Computed values

When the reaction O-H* + Ru(chd)(CO)3 → O-Ru(CO)3(chd·H)* (Ru(chd)(CO)3 = tricarbonyl(1,3-cyclohexadiene)ruthenium) at a full inhibitor layer of acetic acid (bound by AcOH + OH* → C2H3O2* + H2O; 3.4 per nm²) on a-SiO2 (4.1 OH/nm²) (supercell area 1.45 nm², p_gas = 10 Pa) is calculated with transition-state theory on r2SCAN+rVV10 (remark: not checked against measurements; one patch of a glass that a learned potential made; the product can fall back, so it assumes a further step that takes 1 s; the slab has a lower form; with estimated vibrations), the log10 of net reaction events per site per second at 150 °C, disregarding competing reactions is -31.7, the log10 of net reaction events per site per second at 250 °C, disregarding competing reactions is -28.5 and the log10 of net reaction events per site per second at 350 °C, disregarding competing reactions is -26.4.